Simulation summary

reconstructed OH-terminated a-Al2O3 surface, recoil ejection of Al from the surface, Al sitting 3.04 Å below the top atom, 4-fold coordinated to substrate O, kicked straight out along the normal, lateral cell area 1.11 nm², 0 K by DFT-r2SCAN (remark: a learned potential made the glass) → mean aluminum-oxygen bond length to the surface before the kick 1.78 angstrom, pre-kick Bader charge of the kicked Al 2.47 e, mean Bader charge on the bonded O neighbors before the kick -1.62 e